First-principles data

Formula	Symmetry	Method	Result
C28H30N4O14S2	P-1	r2SCAN meta-GGA	bandgap (r2SCAN, SOC not included) 3.43 eV
RbInHfF6	P-31c	r2SCAN meta-GGA	mean net atomic charge of Rb from Bader analysis 0.92 e; mean net atomic charge of In from Bader analysis 0.96 e; mean net atomic charge of Hf from Bader analysis 2.89 e; mean net atomic charge of F from Bader analysis -0.79 e